Computed values

CH3CH2I adsorbed on Mo(110) precovered with 10.7 CO per nm², 1.12 nm² cell by rev-vdW-DF2 -> nearest surface Mo distance from adsorbate I 2.83 Å, max. C-H bond length (adsorbate) 1.10 Å, carbon–carbon bond length in the adsorbate 1.50 Å, adsorbate C–I bond length 2.26 Å